First-principles data

Calculations on a neutral vacancy on the W sublattice (v_W) (site 1 of 4) in V5W11 (space group P4/mmm, tetragonal) (in the tungsten-rich limit, using a cell of 32 atoms) with HSE06 (remark: doubtful: it includes the strain energy of another functional's geometry) yield a formation energy of 4.9 eV. With HSE06, we obtain for a substitutional Bi impurity at the Pd site (Bi_Pd) (site 3 of 3) in vysotskite (palladium monosulfide) (1 of 16 replaced) (remark: doubtful: it includes the strain energy of another functional's geometry) a substitution energy of 1.5 eV. Calculations on a CaAuGa(110) slab (space group C2/m, monoclinic) (slab thickness = 7.8 Å) with r2SCAN+SOC yield an electron work function of 4.4 eV. Calculations on a substitutional Sn impurity at the Sb site (Sn_Sb) (5-fold site) in La2Pd4AgSb3 (space group C222, orthorhombic) (1 of 9 replaced) with r²SCAN yield a substitution energy of 0.4 eV. With PBEsol, we obtain for a neutral vacancy on the Zn sublattice (V_Zn) in ordered Cd0.5Zn0.5Se0.5Te0.5 (space group I2_12_12_1, orthorhombic) (32-atom host supercell, chemical potentials taken from the elemental phases) a formation energy of 2.5 eV. Calculations on a neutral vacancy on the Sn sublattice (V_Sn) (next to 2 Ca, 2 Mg and 8 Sn) in CaMgSn6 (space group P4/mmm, tetragonal) (32-atom host supercell, chemical potentials taken from the elemental phases) with PBEsol yield a formation energy of 0.7 eV. With r²SCAN, we obtain for a Sc2Pt5Zn(100) slab (space group Pbam, orthorhombic) (slab thickness = 11.1 Å) a surface energy γ of 2.1 J m-2. Calculations on BaGeP2 (space group I-42d, tetragonal) with PBEsol yield a V/N of 25 Å3/atom. With PBEsol, we obtain for CrB-type YGe a V/N of 22 Å3/atom. Calculations on a substitutional Sn impurity at the Si site (Sn_Si) in CaPd2GeSi (space group I4mm, tetragonal) (1 of 5 replaced) with SG4 yield a D(E) averaged from about 0.4 eV below to about 0.4 eV above E_F of 0.509 states/eV per atom. With r²SCAN, we obtain for a neutral vacancy on the Hf sublattice (V_Hf) in HfZrRuRh (space group F-43m, cubic) (32-atom host supercell, chemical potentials taken from the elemental phases) a formation energy of 2.2 eV. With PBEsol+DMFT, we obtain for Pt substituting for Ni in Mn2IrCo2NiGa2 (space group P-4m2) (1 in 4) a maximum long-time d-shell magnetic moment in the paramagnetic phase of 3.481 Bohr magnetons and a largest equal-time local magnetic moment of any d shell of 3.656 Bohr magnetons.